Computed values

When the gas-phase dissociative ionization e⁻ + CHFI2 → CHI2 + F⁺ + 2 e⁻ is calculated with ωB97M-V//ωB97X-D3(BJ), the thermochemical threshold Eth(0 K) is 21.90 eV.
When the gas-phase dissociative ionization e⁻ + TeHBr → TeH + Br⁺ + 2 e⁻ is calculated with ωB97M-V//ωB97X-D3(BJ) (remark: not checked against measurements), the thermochemical threshold Eth(0 K) is 13.64 eV.